{"compound": "amorphous HfO2 with 6.7 OH per nm²", "system": "reaction O-H* + Hf(OiPr)4 → O-Hf(OiPr)3* + iPrOH (Hf(OiPr)4 = tetraisopropoxohafnium) at a full inhibitor layer of aniline (bound by aniline + OH* → C6H6N* + H2O; 4.2 per nm²), less one molecule per cell,, 1.19 nm² cell, gas at 10 Pa", "method": "transition-state theory on ωB97M-V//r2SCAN+rVV10", "remark": "not checked against measurements; a surface atom is drawn up, over an unknown barrier; crowded by its periodic images; from a constrained structure, not a true saddle; one patch of a glass that a learned potential made; the true top may be higher; with estimated vibrations", "log10 of the net rate per site in s⁻¹, ignoring competing reactions (150 °C)": -5.2, "log10 of the net rate per site in s⁻¹, ignoring competing reactions (250 °C)": -5.4, "log10 of the net rate per site in s⁻¹, ignoring competing reactions (350 °C)": -5.6}